Simulation summary

rev-vdW-DF2 run on SiH2Br adsorbed on the Mo (110) facet (remark: some starts fell apart, so it may be short-lived) finished: Bader net charge Q_ads = -0.56 e, adsorption-induced work function shift Δφ for a surface area of 1.12 nm² per adsorbate = 0.20 eV, highest harmonic vibrational frequency of the adsorbate = 1475 cm-1
rev-vdW-DF2 run on Sc(C2H5)Br2 adsorbed on the Al/Sc termination of Al3Sc(111) finished: Bader net charge Q_ads = -0.49 e, adsorption-induced work function shift Δφ for a surface area of 1.16 nm² per adsorbate = -0.08 eV, highest harmonic vibrational frequency of the adsorbate = 2997 cm-1
r²SCAN+rVV10 run on RuO4 adsorbed on Si(100)-(2×1), with one OH and one H on each dimer, and every OH on the same side of the row, coverage 0.85 per nm², intact (remark: the gap nearly closes, so it's sensitive to the cell and method; at best metastable, as a reacted form is lower in r2SCAN+rVV10; a bond of the surface opens) finished: sum of the net atomic Bader charges over the adsorbate = -1.72 e, vacuum level shift upon adsorption = 0.55 eV
rev-vdW-DF2 run on Rh(CH2CHCH2)(CO) adsorbed on the Rh (211) facet finished: Bader net charge Q_ads = -0.28 e, adsorption-induced work function shift Δφ for a surface area of 1.07 nm² per adsorbate = -0.33 eV, highest harmonic vibrational frequency of the adsorbate = 3067 cm-1
rev-vdW-DF2 run on CCHCHCHCC adsorbed on Al-terminated Al3Ti(110) finished: Bader net charge Q_ads = -4.70 e, adsorption-induced work function shift Δφ for a surface area of 1.4 nm² per adsorbate = -0.14 eV, highest harmonic vibrational frequency of the adsorbate = 3026 cm-1
rev-vdW-DF2 run on Ru(cyclo[C(CHCH3)CHCHCHCH])(EtCp) adsorbed on Ru(10-11) finished: Bader net charge Q_ads = -0.77 e, adsorption-induced work function shift Δφ for a surface area of 1.59 nm² per adsorbate = -1.16 eV, highest harmonic vibrational frequency of the adsorbate = 3094 cm-1
rev-vdW-DF2 run on cyclo[CCCHCHCH] adsorbed on Ru/Si-terminated CsCl-type RuSi(110) finished: Bader net charge Q_ads = -1.45 e, adsorption-induced work function shift Δφ for a surface area of 0.97 nm² per adsorbate = -0.45 eV, highest harmonic vibrational frequency of the adsorbate = 3126 cm-1
r²SCAN+rVV10 run on N2O adsorbed on α-cristobalite SiO2(101) with 2.4 –OSi(CH3)3 and 2.4 –OH per nm², molecular adsorption, coverage 0.61 nm⁻² (remark: one of several forms of this termination; at best metastable, as a reacted form is lower in r2SCAN+rVV10) finished: sum of the net atomic Bader charges over the adsorbate = -0.01 e, vacuum level shift upon adsorption = -0.02 eV